According to HSE06 on r2SCAN geometries, an O atom (bonded to 2 In and 1 Ga at 1.85 to 2.22 Å) in amorphous InGaZnO4 (defect-free, quenched sample 8) (remark: such values missed their lab check; a learned potential made the glass) has a quadrupole coupling C_Q of ¹⁷O of 5.36 MHz. According to r2SCAN ΔSCF on r2SCAN+rVV10 geometries, an N atom (bonded to 2 C and Zr, and to Rh of the surface; one of 3 alike) of intact adsorbed Zr(NMe2)4 on bare Rh(111) (coverage 1.01 per nm²) (remark: its lab check passed, but had no case like this) has a core-level N 1s binding energy (from the Fermi level, calibrated to one measured line) of 398.49 eV. At the r2SCAN level, an In atom (neighbours O at 2.16, 2.19, 2.22, 2.22, 2.25 and 2.31 Å; nearest metal Zn at 3.33 Å; 5.82 Å from the defect) at an O vacancy (charge +1; the missing O was bonded to 4 In; nearest metals In at 1.9 Å, In at 2.2 Å, In at 2.7 Å, In at 2.7 Å and Zn at 3.1 Å) in a-In-Zn-O (cation ratio In:Zn = 1:1) (remark: not checked against measurements; a learned potential made the glass; it may ionize in a larger cell; this method's Ga and In couplings were 30 to 70% too small in two measured radicals; the isotropic part lacks core polarization; this form is never the stable one in HSE06) shows an isotropic ¹¹⁵In hyperfine coupling of 103 MHz, a principal ¹¹⁵In hyperfine value (smallest in size) of 102 MHz, a principal ¹¹⁵In hyperfine value (middle in size) of 102 MHz and a principal ¹¹⁵In hyperfine value (largest in size) of 106 MHz. At the PBEsol ΔSCF on r2SCAN+rVV10 geometries level, a C atom (bonded to 3 H and Al, and to Hf of the surface; one of 2 alike) of intact adsorbed AlMe3 on HfO₂(1̄11) (monoclinic, hydroxylated, 2.3 terminal OH nm⁻² + 2.3 bridging OH nm⁻²) (coverage 0.76 per nm²) (remark: not checked against measurements) shows a core-level C 1s binding-energy shift (relative to C bonded to 3 H and Al in gaseous AlMe3) of -1.33 eV. According to PBEsol, wurtzite AlN doped with 16.7% La on the cation sites ((0001) film at +1% biaxial strain, one quasi-random Al40La8N48 cell) (remark: the same calculation in r2SCAN+rVV10 missed its lab check) has an electromechanical coupling kt² of 6.2 %. According to r2SCAN, the (113) twin boundary of C54 TiSi₂ with an interstitial O atom (most stable site, one solute atom per 0.72 nm², with a the shortest axis and c the longest) has a shortest O-Si distance from the solute of 1.76 Å, a shortest O-Ti distance from the solute of 1.97 Å, a Bader charge of the O solute of -1.51 e and a Voronoi volume of the O solute of 10.7 Å³. According to PBEsol on rescaled r2SCAN geometries (VASP), Zn on Ga's site at the coherent twin boundary on (111) in GaAs (gallium monoarsenide) [F4̄3m, #216] (a rotation twin, charge -1, relative to its site in the bulk on the polar fault's lower-energy side) (remark: not checked against measurements; uncertain by about 0.005 eV from the potential step across the fault) has a site energy (1.2 Å from the fault's middle towards the anion face, in hexagonal stacking) of 0.008 eV, a site energy (2.0 Å from the fault's middle towards the cation face, in cubic stacking) of 0.014 eV and a site energy (4.5 Å from the fault's middle towards the anion face, in cubic stacking) of 0.000 eV. At the rev-vdW-DF2 level, a supported Ta_3 cluster on SiC(0001) (4H polytype, one terminal H on every top Si site) (lowest form found, including any reaction with the surface) (remark: the same calculation in r2SCAN+rVV10 missed its lab check; it reacts with the surface, and a lower structure may well be missing) shows a binding energy per atom against isolated adatoms (positive if bound) of 1.91 eV, an energy per atom relative to the bulk metal of 2.60 eV and a binding energy per atom against free atoms (positive if bound) of 5.66 eV. According to vdW-DF2, tBuCOOH adsorbed on TiN(111), with a full layer of O in the places of the next N (coverage 1.08 per nm², intact) (remark: not checked against measurements; an idealized termination; at best metastable, as a reacted form is lower in r2SCAN+rVV10; a bond of the surface opens) has an adsorption energy (negative if bound) of -1.33 eV. At the PBE0-D3(BJ)//ωB97X-D3(BJ) level, gaseous RhOF⁺ (doublet, cation of: fluorooxorhodium) shows an electronic energy of the quartet relative to the doublet of 0.40 eV. According to one-shot HSE06 on r2SCAN+rVV10 orbitals and geometries, a free-standing (111) film of 5 cation layers cut from polar orthorhombic (Pca21) ZrO2 (polar axis c, at -3% biaxial strain, with 1 × (OH⁻ added on the positive face and H⁺ added on the negative face) per 43 Å² cell) (remark: not checked against measurements; sensitive to the arrangement of H; the k-mesh can miss a band edge) has an electron affinity (from the bulk band edge, polarization's positive face) of 1.71 eV and an electron affinity (from the bulk band edge, polarization's negative face) of 1.80 eV. According to r2SCAN+rVV10, free-standing 1T-HfS₂ monolayer with Y at the Hf site (remark: depends on the cell's size; such values missed their lab check) has a transition level above valence band (+1/0) of -0.64 eV, a transition level below conduction band (+1/0) of 2.27 eV and a transition level relative to the vacuum level (+1/0) of -7.35 eV. At the RPBE//rev-vdW-DF2 level, Ir–hfac bond cleavage on Ir(111) (Ir(hfac)(CO)* → Ir(CO)* + hfac*) (hfac: hexafluoroacetylacetonate) (remark: this method puts whole depositions too far uphill) shows a reaction energy (each species adsorbed separately) of 0.34 eV. According to DD-RSH-CAM, Mn(Ga) in CuAu-I GaAlAs₂ (an ordered alloy) has a distance from the Mn atom to its nearest neighbour, As (charge 0) of 2.54 Å, a displacement of the Mn atom from the lattice site (charge 0) of 0.01 Å, a distance from the Mn atom to its nearest neighbour, As (charge -1) of 2.55 Å and a displacement of the Mn atom from the lattice site (charge -1) of 0.01 Å. According to r2SCAN+rVV10//rev-vdW-DF2, B(ads) as an atomic adsorbate on Al-terminated Al₃Ta(110) (remark: the same calculation in rev-vdW-DF2 missed its lab check) has a formation energy (against BH3(g) and H2(g)) of 0.64 eV. At the transition-state theory on r2SCAN+rVV10 (no better than guessing on published processes) level, the initial uptake of HfI4 after the inhibitor acetylacetone (enol) (100 Pa; a full layer wherever it stays) on clean W(110) vs. a-Si₃N₄ bearing 4.3 NH₂/nm² and 4.3 NH/nm² (precursor at 10 Pa) (remark: this method missed its lab check on sticking probabilities; first steps on ideal surfaces, not a film's selectivity; one patch of a glass that a learned potential made; the slab has a lower form; this approach missed its lab check on selectivity; uptake on Si3N4 may be too high) shows a log10 of the uptake rate on W(110) over that on Si3N4 (150 °C) of -17.8.